Compound & System & Method & Remark & Result \\
\hline
InGaZnO4 (R3m) with Si on 4% of the Ga sites (4.9×10²⁰ cm⁻³) & crystal with Ga and Zn in separate layers, periodic array of neutral dopants, at the undoped r2SCAN lattice, no spin-orbit coupling & LAK on r2SCAN geometries & not checked against measurements & Fermi energy measured from the bottom of the conduction band for rigid filling of the undoped host bands with as many electrons 0.762 eV; DOS at the Fermi level in the rigid-band approximation (undoped host, same electron density) 1.2e+21 per eV per cm³ \\
antimony-doped TiO2 in the anatase (I41/amd) structure (Sb on 3.12% of Ti sites, 9.1×10²⁰ Sb atoms per cm³) & periodic array of neutral dopants, at the undoped r2SCAN lattice, no spin-orbit coupling & TASK on r2SCAN geometries & not checked against measurements & Fermi energy measured from the bottom of the conduction band for rigid filling of the undoped host bands with as many electrons 0.302 eV; DOS at the Fermi level in the rigid-band approximation (undoped host, same electron density) 5.5e+21 per eV per cm³ \\
Zn2SnO4 (P4122) with Ga replacing 12.5% of the Zn atoms, i.e. 3.1×10²¹ Ga atoms per cm³ & periodic array of neutral dopants, site beside 6 O, at the undoped r2SCAN lattice, site symmetry 2, no spin-orbit coupling & r2SCAN meta-GGA & not checked against measurements; another form is close in energy, and other methods may prefer it & electron Fermi energy (E_F − E_c) with the donors replaced by host atoms and their electrons compensated by jellium 1.935 eV \\
chlorine-doped anatase TiO2 (I41/amd), 3.12% O-site substitution, 1.8×10²¹ cm⁻³ & periodic array of neutral dopants, at the undoped r2SCAN lattice, site symmetry m, no spin-orbit coupling & LAK on r2SCAN geometries & not checked against measurements & electron Fermi energy (E_F − E_c) with the donors replaced by host atoms and their electrons compensated by jellium 0.438 eV \\
R3m InGaZnO4 with 25% of the Zn atoms replaced by Ti (3.1×10²¹ cm⁻³) & crystal with Ga and Zn in separate layers, periodic array of neutral dopants, at the undoped r2SCAN lattice, site symmetry m, no spin-orbit coupling & LAK on r2SCAN geometries & not checked against measurements; another form is close in energy, and other methods may prefer it & height of the Fermi level above the conduction band bottom 1.879 eV \\
R3m InGaZnO4 with 11.1% of the Ga atoms replaced by P (1.4×10²¹ cm⁻³) & crystal with Ga and Zn in separate layers, periodic array of neutral dopants, at the undoped r2SCAN lattice, site symmetry m, no spin-orbit coupling & r2SCAN meta-GGA & not checked against measurements; another form is close in energy, and other methods may prefer it & height of the Fermi level above the conduction band bottom 1.867 eV \\
Zn2SnO4 (P4122) with Ge on 3.12% of the Zn sites (7.7×10²⁰ cm⁻³) & periodic array of neutral dopants, site beside 6 O, at the undoped r2SCAN lattice, site symmetry 2, no spin-orbit coupling & LAK on r2SCAN geometries & not checked against measurements; another form is close in energy, and other methods may prefer it & Fermi energy measured from the bottom of the conduction band for rigid filling of the undoped host bands with as many electrons 1.361 eV; DOS at the Fermi level in the rigid-band approximation (undoped host, same electron density) 2.2e+21 per eV per cm³ \\
C2/m β-Ga2O3 with 1.67% P substitution on the Ga sublattice (6.3×10²⁰ dopants/cm³) & periodic array of neutral dopants, site beside 4 O, at the undoped r2SCAN lattice, site symmetry m, no spin-orbit coupling & LAK on r2SCAN geometries & not checked against measurements & electron Fermi energy (E_F − E_c) with the donors replaced by host atoms and their electrons compensated by jellium 1.194 eV \\